According to LDA, Sr2HfTe4 (strontium hafnium telluride) (Pbam, #55) has a theoretical Eg (direct) of 0.291 eV.
At the rVV10 level, a sheet of NiO2 (R-3m) (4 layers) shows a theoretical Eg (direct) of 1.121 eV.
According to r2SCAN, the (110) face of Ag2BiSbSe4 (Imma, #74) (11.4 Å thin film) has a theoretical Eg (direct) of 1.237 eV.
According to rev-vdW-DF2, Cl4Cs2O2Ru (I4/mmm, #139) has a theoretical Eg (direct) of 1.554 eV.
According to rVV10, Sn3S5Se (P31m) has a theoretical Eg (direct) of 1.009 eV.
According to HISS, the (11-20) surface of Cs3Cl2Br (P-3m1) (12.4 Å film) has a theoretical Eg (direct) of 5.408 eV.
At the HSE12 level, the (110) face of lead diselenide (PbSe2) (Pa-3, #205) (5.1 Å thin film) shows a theoretical Eg (direct) of 2.038 eV.
According to vdW-DF3-opt1, an isolated sheet of CF2Sc2 (R-3m, #166) (2L) has a theoretical Eg (direct) of 1.403 eV.